Calculated properties

amorphous hydrogenated silicon carbonitride (a-SiCN:H) containing 39 at.% hydrogen (Si$_{36}$N$_{22}$C$_{28}$H$_{54}$ model), reaction Si-C + HF → Si-F + H-C of one molecule with one Si-C bond, one site picked for a low product, d(Si–C) = 1.89 Å, CN(attacked Si) = 1 H + 1 N + 2 C, CN(leaving C) = 1 H + 3 Si, angles at C = 90°, 110° and 146° to this bond / r²SCAN+rVV10 (remark: this method missed its lab check on reaction energies; the glass is a bond-switching model) / Gibbs free energy of reaction at 25 °C with each gas at 1 bar: -2.12 eV / Gibbs free energy of reaction at 400 °C with each gas at 1 bar: -1.55 eV / Gibbs free energy of reaction at 900 °C with each gas at 1 bar: -0.81 eV
carbon-doped oxide (SiCOH) with two CH3 for every three Si (amorphous Si$_{27}$C$_{18}$O$_{45}$H$_{54}$ model), reaction Si-CH3 + H2S → Si-SH + CH4 of one molecule with one Si-CH3 bond, site selected as typical, Si–C distance 1.85 Å, first shell of 3 O and 1 C for the attacked Si, 3 H and 1 Si for the leaving C, Si–C–neighbor angles 108°, 112°, 113° / r²SCAN+rVV10 (remark: this method missed its lab check on reaction energies; the glass is a bond-switching model) / Gibbs free energy of reaction at 25 °C with the byproduct released to the gas phase and each gas at 1 bar: -0.53 eV / Gibbs free energy of reaction at 400 °C with the byproduct released to the gas phase and each gas at 1 bar: -0.44 eV / Gibbs free energy of reaction at 900 °C with the byproduct released to the gas phase and each gas at 1 bar: -0.30 eV
vitreous Al$_{2}$O$_{3}$, reaction Al-O + CH3OH → Al-OCH3 + H-O of one molecule with one Al-O bond, local geometry of one bond selected for a low transition state: length 1.73 Å, Al–O–Al angles involving it 127° and 134°, 4 O nearest neighbours at the attacked Al, 3 Al at the leaving O / r²SCAN+rVV10 (remark: this method missed its lab check on reaction energies; a learned potential made the glass; other bonds change too; the search is unsure in glasses with a metal; the attacked bond doesn't fully break; includes a lasting rearrangement of the glass) / Gibbs free energy of reaction at 25 °C with each gas at 1 bar: 1.37 eV / Gibbs free energy of reaction at 400 °C with each gas at 1 bar: 2.13 eV / Gibbs free energy of reaction at 900 °C with each gas at 1 bar: 3.10 eV
SiO$_{2}$ (amorphous, ordinary density, from bond switching), reaction Si-O + H2O → Si-OH + H-O of one molecule with one Si-O bond, at a typical Si–O–Si linkage of 166°, breaking bond 1.61 Å, target Si bonded to 4 O, leaving O to 2 Si / r²SCAN+rVV10 (remark: this method missed its lab check on reaction energies; the glass is a bond-switching model; other bonds change too; the attacked bond doesn't fully break) / Gibbs free energy of reaction at 25 °C with each gas at 1 bar: 0.95 eV / Gibbs free energy of reaction at 400 °C with each gas at 1 bar: 1.58 eV / Gibbs free energy of reaction at 900 °C with each gas at 1 bar: 2.38 eV
hydrogenated amorphous silicon carbide (SiC:H) with 42% H (modelled as Si40C44H60), reaction Si-H + NH3 → Si-NH2 + H2 of one molecule with one Si-H bond, at one 1.49 Å bond picked as typical, with the attacked Si bonded to 1 H, 2 C and 1 Si, and the leaving H to 1 Si / r²SCAN+rVV10 (remark: this method missed its lab check on reaction energies; the glass is a bond-switching model) / Gibbs free energy of reaction at 25 °C with the byproduct released to the gas phase and each gas at 1 bar: -0.21 eV / Gibbs free energy of reaction at 400 °C with the byproduct released to the gas phase and each gas at 1 bar: -0.09 eV / Gibbs free energy of reaction at 900 °C with the byproduct released to the gas phase and each gas at 1 bar: 0.01 eV
hydrogenated amorphous silicon carbonitride (SiCN:H) with 21% H (modelled as Si46N32C26H28), reaction Si-N + NH3 → Si-NH2 + H-N of one molecule with one Si-N bond, at one 1.84 Å bond picked for a low transition state, with the attacked Si bonded to 1 N and 3 C, and the leaving N to 3 Si at angles of 84° and 132° to the bond / r²SCAN+rVV10 (remark: this method missed its lab check on reaction energies; the glass is a bond-switching model; this glass's gap and easiest reactions may be those of defects) / Gibbs free energy of reaction at 25 °C with each gas at 1 bar: -0.36 eV / Gibbs free energy of reaction at 400 °C with each gas at 1 bar: 0.28 eV / Gibbs free energy of reaction at 900 °C with each gas at 1 bar: 1.11 eV
fluorinated silicate glass (SiOF) containing 7 at.% F (Si$_{36}$F$_{8}$O$_{68}$ cell), reaction Si-F + HF → Si-F + HF of one molecule with one Si-F bond, scissile bond 1.59 Å, one site picked for low product energy, Si reaction center bound to 1 F and 3 O, departing F bound to 1 Si / r²SCAN+rVV10 (remark: this method missed its lab check on reaction energies; the glass is a bond-switching model; an exchange, so it measures only a rearrangement of the glass) / Gibbs free energy of reaction at 25 °C with the byproduct released to the gas phase and each gas at 1 bar: 0.00 eV / Gibbs free energy of reaction at 400 °C with the byproduct released to the gas phase and each gas at 1 bar: 0.00 eV / Gibbs free energy of reaction at 900 °C with the byproduct released to the gas phase and each gas at 1 bar: 0.00 eV
amorphous Zn2SiO4, reaction Si-O + HF → Si-F + H-O of one molecule with one Si-O bond, at one 1.65 Å bond picked as typical, with the attacked Si bonded to 4 O, and the leaving O to 1 Si and 2 Zn at angles of 117° and 134° to the bond / r²SCAN+rVV10 (remark: this method missed its lab check on reaction energies; a learned potential made the glass; other bonds change too; the search is unsure in glasses with a metal) / Gibbs free energy of reaction at 25 °C with each gas at 1 bar: 0.40 eV / Gibbs free energy of reaction at 400 °C with each gas at 1 bar: 0.97 eV / Gibbs free energy of reaction at 900 °C with each gas at 1 bar: 1.71 eV
vitreous Ta$_{2}$O$_{5}$, reaction Ta-O + H2 → Ta-H + H-O of one molecule with one Ta-O bond, for one 1.92 Å Ta–O bond chosen for its low-energy transition state, attacked Ta coordinated by 5 O, leaving O by 2 Ta, Ta–O–Ta angle 132° / r²SCAN+rVV10 (remark: this method missed its lab check on reaction energies; a learned potential made the glass; the search is unsure in glasses with a metal; reducing the cations instead may be far more favourable; the attacked bond doesn't fully break) / Gibbs free energy of reaction at 25 °C with each gas at 1 bar: 0.99 eV / Gibbs free energy of reaction at 400 °C with each gas at 1 bar: 1.46 eV / Gibbs free energy of reaction at 900 °C with each gas at 1 bar: 2.09 eV
hydrogen-free silicon oxycarbide glass with 9 atomic percent carbon (simulated as Si$_{42}$C$_{10}$O$_{64}$), reaction Si-O + NH3 → Si-NH2 + H-O of one molecule with one Si-O bond, attack at Si bearing 3 O and 1 C, leaving O 2-fold coordinated by Si with a 125° bond angle, one 1.68 Å bond chosen for low TS and product energies / r²SCAN+rVV10 (remark: this method missed its lab check on reaction energies; the glass is a bond-switching model) / Gibbs free energy of reaction at 25 °C with each gas at 1 bar: -0.58 eV / Gibbs free energy of reaction at 400 °C with each gas at 1 bar: 0.03 eV / Gibbs free energy of reaction at 900 °C with each gas at 1 bar: 0.79 eV
BPSG with an atomic ratio B:P:Si = 3:2:14 (modeled as Si$_{28}$B$_{6}$P$_{4}$O$_{75}$), reaction Si-O + NH3 → Si-NH2 + H-O of one molecule with one Si-O bond, at one 1.66 Å bond selected for a low transition-state energy, attacked Si coordinated by 4 O, leaving O by 1 P and 1 Si, Si–O–P angle 123° / r²SCAN+rVV10 (remark: this method missed its lab check on reaction energies; the glass is a bond-switching model; other bonds change too; includes a lasting rearrangement of the glass) / Gibbs free energy of reaction at 25 °C with each gas at 1 bar: 0.45 eV / Gibbs free energy of reaction at 400 °C with each gas at 1 bar: 1.04 eV / Gibbs free energy of reaction at 900 °C with each gas at 1 bar: 1.77 eV
amorphous Al3O3N, reaction Al-N + H2O → Al-OH + H-N of one molecule with one Al-N bond, at one 1.87 Å bond picked for a low transition state, with the attacked Al bonded to 2 O and 2 N, and the leaving N to 4 Al at angles of 82°, 110° and 156° to the bond / r²SCAN+rVV10 (remark: this method missed its lab check on reaction energies; a learned potential made the glass; other bonds change too; the search is unsure in glasses with a metal) / Gibbs free energy of reaction at 25 °C with each gas at 1 bar: 0.25 eV / Gibbs free energy of reaction at 400 °C with each gas at 1 bar: 0.90 eV / Gibbs free energy of reaction at 900 °C with each gas at 1 bar: 1.73 eV
amorphous MgSiO3, reaction Si-O + HF → Si-F + H-O of one molecule with one Si-O bond, at one 1.64 Å bond picked for a low transition state, with the attacked Si bonded to 4 O, and the leaving O to 1 Si and 2 Mg at angles of 125° and 141° to the bond / r²SCAN+rVV10 (remark: this method missed its lab check on reaction energies; a learned potential made the glass; other bonds change too; the search is unsure in glasses with a metal; the molecule splits at another bond first) / Gibbs free energy of reaction at 25 °C with each gas at 1 bar: -0.56 eV / Gibbs free energy of reaction at 400 °C with each gas at 1 bar: 0.01 eV / Gibbs free energy of reaction at 900 °C with each gas at 1 bar: 0.75 eV
methylated silica glass (SiCOH) with equal numbers of methyl groups and Si atoms (simulation cell Si$_{22}$C$_{22}$O$_{33}$H$_{66}$), reaction Si-CH3 + H2 → Si-H + CH4 of one molecule with one Si-CH3 bond, scissile bond of 1.86 Å chosen to give a low-energy transition structure, attacked Si center bearing 2 O and 2 C, departing C bearing 3 H and 1 Si, angled 110°, 111° and 112° from that bond / r²SCAN+rVV10 (remark: this method missed its lab check on reaction energies; the glass is a bond-switching model) / Gibbs free energy of reaction at 25 °C with the byproduct released to the gas phase and each gas at 1 bar: 0.04 eV / Gibbs free energy of reaction at 400 °C with the byproduct released to the gas phase and each gas at 1 bar: -0.01 eV / Gibbs free energy of reaction at 900 °C with the byproduct released to the gas phase and each gas at 1 bar: -0.01 eV
vitreous Zr$_{2}$Al$_{2}$O$_{7}$, reaction Al-O + H2O → Al-OH + H-O of one molecule with one Al-O bond, one typical scissile bond of 2.08 Å, first coordination shell of the attacked Al: 5 O, of the leaving O: 2 Al, 2 Zr at 91°, 94° and 109° from the bond / r²SCAN+rVV10 (remark: this method missed its lab check on reaction energies; a learned potential made the glass; other bonds change too; the search is unsure in glasses with a metal) / Gibbs free energy of reaction at 25 °C with each gas at 1 bar: 1.20 eV / Gibbs free energy of reaction at 400 °C with each gas at 1 bar: 1.85 eV / Gibbs free energy of reaction at 900 °C with each gas at 1 bar: 2.69 eV
a-SiBCN containing 8 at.% H (Si$_{28}$B$_{24}$N$_{54}$C$_{8}$H$_{10}$ cell), reaction Si-N + HF → Si-F + H-N of one molecule with one Si-N bond, attack on Si bonded to 3 N and 1 C, at one 1.86 Å bond chosen for a low-energy TS, the leaving N linking 3 Si with angles of 107° and 119° to that bond / r²SCAN+rVV10 (remark: this method missed its lab check on reaction energies; the glass is a bond-switching model; this glass's gap and easiest reactions may be those of defects; the attacked bond doesn't fully break) / Gibbs free energy of reaction at 25 °C with each gas at 1 bar: -1.68 eV / Gibbs free energy of reaction at 400 °C with each gas at 1 bar: -1.10 eV / Gibbs free energy of reaction at 900 °C with each gas at 1 bar: -0.34 eV